Calculated properties

| Compound | Space group | Theory | Mean atomic volume [Å³ per atom] |
|---|---|---|---|
| CuAlW<sub>2</sub>O<sub>8</sub> | C2/c | PBEsol | 10.4 |
| Al<sub>2</sub>PAs | P3m1 | LDA | 21.2 |
| Cs<sub>2</sub>Zn<sub>3</sub>N<sub>2</sub>S | P6/mmm | PET-OMat-S (machine-learned potential) | 30.7 |
| In<sub>2</sub>PSb | R3m | PBEsol | 29.7 |